Simulation summary

1. ZrZn3 (P63/mmc), temperature: 1000: PET-MAD, by classical dynamics average coefficient of linear thermal expansion between 300 K and 1000 K from MD simulations using a universal machine-learning potential 14.6 ppm/K